First-principles data

1. dissociation of adsorbed Ru(CH3C(O)CHC(CH2)O) into Ru* and CH3C(O)CHC(CH2)O* on Ru(0001): r2SCAN+rVV10//rev-vdW-DF2 (remark: the same calculation in rev-vdW-DF2 missed its lab check) activation energy from the adsorbed reactant 0.51 eV
2. reaction MoHCp(CO)3* → MoHCp(CO)2* + CO* on Mo(110): rev-vdW-DF2 (remark: this method missed its lab check; it probably has a faster way to split) activation energy from the adsorbed reactant 0.03 eV, transition-state energy referenced to the vapor-phase reactant -5.45 eV